DFT results

rutile TiO2–SnO2 with (100) superlattice ordering, 2 and 2 cation planes in turn, stress-free by r²SCAN+rVV10 (remark: not checked against measurements) → energy relative to 0.5 rutile TiO2 + 0.5 rutile SnO2 64.3 meV per formula unit